DFT results

* amorphous SiO2 with 2.1 OSiMe3 and 2.1 OH per nm², band of the symmetric Si-O stretch of OH bonded to Si (mixed with the bend of OH bonded to Si; one mode per cell), 1.5 nm² cell: DFT-PBEsol (remark: not checked against measurements; one small patch, and a learned potential made the glass) infrared band strength per cell for out-of-plane polarisation 0.1 km/mol